First-principles data

At the HSE06 level, Cdᵢ in MgCdTe₂ (Pmn2₁) (remark: further charges may be stable) shows a (+2/+1) defect level above the top of the valence band of 0.95 eV, a (+2/+1) defect level below the bottom of the conduction band of 1.40 eV, a (+1/0) defect level above the top of the valence band of 1.40 eV and a donor ionization energy (+1/0) of 0.95 eV. According to r2SCAN with HSE06 band edges, Vac_Cu in Cu₂InAlS₄ (I4̄2m) has an acceptor ionization energy (0/−1) of 0.14 eV and a (0/−1) defect level below the bottom of the conduction band of 1.62 eV. According to HSE06, Tm on Li's site in Li4TaNb3O12 (R3) (site 3a at 0 0 0.5) (remark: further charges may be stable; 4f levels left out) has a (+2/+1) defect level above the top of the valence band of 4.16 eV and a (+2/+1) defect level below the bottom of the conduction band of 0.96 eV. At the HSE06 level, Ba_Au in BaAu₂O₄ (I4₁/a) shows an acceptor ionization energy (0/−1) of 1.00 eV and a (0/−1) defect level below the bottom of the conduction band of 2.10 eV. According to r2SCAN+rVV10 with HSE06 band edges, Cl_S in ottemannite Sn₂S₃ (Pnma) (crystallographic site 4c, frac. coords. [0.28, 0.25, 0.71]) (remark: further charges may be stable) has a (+1/−1) defect level above the top of the valence band of 0.96 eV and a (+1/−1) defect level below the bottom of the conduction band of 0.28 eV. At the r2SCAN level, Ba on Hf's site next to S on O's site in monoclinic HfO2 (P21/c) shows a (+2/0) defect level above the top of the valence band of 1.53 eV and a (0/−2) defect level above the top of the valence band of 1.97 eV. At the r2SCAN with HSE06 band edges level, Vac_Mg in orthopyroxene MgGeO₃ (crystallographic site 8c, frac. coords. [0.16, 0.12, 0.51]) (remark: further charges may be stable) shows a (+2/0) defect level above the top of the valence band of 0.79 eV, a (+2/0) defect level below the bottom of the conduction band of 4.20 eV, a (−1/−2) defect level above the top of the valence band of 2.46 eV and a (−1/−2) defect level below the bottom of the conduction band of 2.54 eV. At the r2SCAN with HSE06 band edges level, Siᵢ in 15R-SiC (remark: further charges may be stable) shows a (+4/+2) defect level above the top of the valence band of 1.19 eV, a (+4/+2) defect level below the bottom of the conduction band of 1.66 eV, a (+2/0) defect level above the top of the valence band of 2.44 eV and a (+2/0) defect level below the bottom of the conduction band of 0.42 eV. At the HSE06 level, F on Se's site in YCuOSe (P4/nmm) shows a (+1/−1) defect level above the top of the valence band of 1.17 eV and a (+1/−1) defect level below the bottom of the conduction band of 1.26 eV. According to HSE06, In on Cd's site in Na6CdCl8 (Fm-3m) (remark: further charges may be stable) has a (+1/−1) defect level above the top of the valence band of 3.80 eV and a (+1/−1) defect level below the bottom of the conduction band of 1.80 eV. At the DD-RSH-CAM level, Hᵢ in P₂TeS₆ (R3) shows a (+1/−1) defect level above the top of the valence band of 1.26 eV and a (+1/−1) defect level below the bottom of the conduction band of 0.94 eV. At the r2SCAN with HSE06 band edges level, O on F's site in Ba2Y(CO3)2F3 (Pbcn) (site 8d at 0.09 0.15 0.58) (remark: further charges may be stable) shows an acceptor ionization energy (0/−1) of 2.11 eV and a (0/−1) defect level below the bottom of the conduction band of 5.26 eV. At the r2SCAN+rVV10 with HSE06 band edges level, O_Cl in Cs₂GeCl₆ (Fm3̄m) shows a (+1/0) defect level above the top of the valence band of 1.59 eV, a donor ionization energy (+1/0) of 1.87 eV, an acceptor ionization energy (0/−1) of 2.40 eV and a (0/−1) defect level below the bottom of the conduction band of 1.07 eV. At the PBE0 level, Ga on Al's site next to interstitial O in alpha-Al2O3 (R-3c) shows a (+1/0) defect level above the top of the valence band of 1.73 eV and a (0/−2) defect level above the top of the valence band of 4.55 eV. According to PBE0, a nearest-neighbor C_O–Sn_In pair in bixbyite In₂O₃ has a (+2/0) defect level above the top of the valence band of 2.71 eV. At the DD-RSH-CAM level, P on S's site in Sc2S3 (P-1) (site 2i at 0.01 0.71 0.88) shows a (+1/0) defect level above the top of the valence band of 0.88 eV, a donor ionization energy (+1/0) of 1.76 eV, an acceptor ionization energy (0/−1) of 0.98 eV and a (0/−1) defect level below the bottom of the conduction band of 1.66 eV. At the r2SCAN with HSE06 band edges level, Nb_Zr in ZrO₂ (P4₂/nmc) shows a (+1/0) defect level above the top of the valence band of 4.06 eV, an acceptor ionization energy (0/−1) of 4.51 eV and a (0/−1) defect level below the bottom of the conduction band of 1.20 eV. At the DD-RSH-CAM level, Al on C's site in Y4C7 (P21/c) (site 4e at 0.3 0.65 0.24) shows an acceptor ionization energy (0/−1) of 0.22 eV and a (0/−1) defect level below the bottom of the conduction band of 0.90 eV. According to HSE06, Ni_Zr in MgZrN₂ (R3̄m) (remark: further charges may be stable) has an acceptor ionization energy (0/−1) of 0.44 eV, a (0/−1) defect level below the bottom of the conduction band of 1.60 eV, a (−1/−2) defect level above the top of the valence band of 0.51 eV and a (−1/−2) defect level below the bottom of the conduction band of 1.53 eV. At the r2SCAN with HSE06 band edges level, Znᵢ in CdZn₄O₅ (I4̄m2) (remark: further charges may be stable) shows a (+2/+1) defect level above the top of the valence band of 1.80 eV, a (+2/+1) defect level below the bottom of the conduction band of 0.08 eV, a (+1/0) defect level above the top of the valence band of 1.86 eV and a donor ionization energy (+1/0) of 0.02 eV. According to DD-RSH-CAM, O vacancy in PbTi3O7 (P21/m) (site 2e at 0.83 0.25 0.94) (remark: further charges may be stable) has a (+2/0) defect level above the top of the valence band of 2.92 eV and a (+2/0) defect level below the bottom of the conduction band of 1.10 eV. According to DD-RSH-CAM, Vac_N in Sr₅Ti₂N₆ (C2/c) (8f site at (0.06, 0.48, 0.38)) has a (+2/+1) defect level above the top of the valence band of 1.43 eV, a (+2/+1) defect level below the bottom of the conduction band of 1.65 eV, a (+1/0) defect level above the top of the valence band of 2.84 eV and a donor ionization energy (+1/0) of 0.24 eV. According to r2SCAN with HSE06 band edges, Hᵢ in Li₂B₆O₉F₂ (Cc) has a (+1/−1) defect level above the top of the valence band of 4.38 eV and a (+1/−1) defect level below the bottom of the conduction band of 3.73 eV. According to HSE06, S on F's site in BaAgSF (P4/nmm) (remark: further charges may be stable) has an acceptor ionization energy (0/−1) of 0.49 eV and a (0/−1) defect level below the bottom of the conduction band of 2.04 eV. At the HSE06 level, Ni on Mg's site in geikielite (MgTiO3) (R-3) (remark: further charges may be stable) shows an acceptor ionization energy (0/−1) of 4.99 eV and a (0/−1) defect level below the bottom of the conduction band of 0.32 eV. At the r2SCAN with HSE06 band edges level, a Tb dopant on a Ti site in titanium orthosilicate (F-43m, no. 216) (remark: further charges may be stable; 4f levels left out) shows an acceptor ionization energy (0/−1) of 2.13 eV and a (0/−1) defect level below the bottom of the conduction band of 3.72 eV. According to DD-RSH-CAM, Vac_F in C₁₈H₆F₆N₂O₄ (P2₁/c) (crystallographic site 4e, x/a = 0.33, y/b = 0.02, z/c = 0.72) (remark: further charges may be stable) has an acceptor ionization energy (0/−1) of 3.69 eV and a (0/−1) defect level below the bottom of the conduction band of 1.09 eV. At the r2SCAN+rVV10 with HSE06 band edges level, interstitial H in ZrS2 (P63mc) (remark: further charges may be stable) shows a (+1/−1) defect level above the top of the valence band of 1.70 eV and a (+1/−1) defect level below the bottom of the conduction band of 0.09 eV. According to HSE06, Teᵢ in zinc blende MgTe has a (+2/0) defect level above the top of the valence band of 0.63 eV, a (+2/0) defect level below the bottom of the conduction band of 2.70 eV, a (0/−2) defect level above the top of the valence band of 3.10 eV and a (0/−2) defect level below the bottom of the conduction band of 0.23 eV. According to r2SCAN+rVV10 with HSE06 band edges, Si_Ga in BaGaAlTe₄ (P4/nbm) has a (+1/0) defect level above the top of the valence band of 1.55 eV and a donor ionization energy (+1/0) of 0.12 eV. At the r2SCAN level, a nearest-neighbor F_O–Hᵢ pair in InGaZnO₄ (P2/m) (ordered arrangement of the alloy atoms) (remark: at or just beyond a band edge in HSE06) shows a (+2/0) defect level above the top of the valence band of 2.19 eV. According to DD-RSH-CAM, Ca_Sb in CaAgSbTe₃ (P2₁/m) has an acceptor ionization energy (0/−1) of 0.00 eV and a (0/−1) defect level below the bottom of the conduction band of 1.23 eV.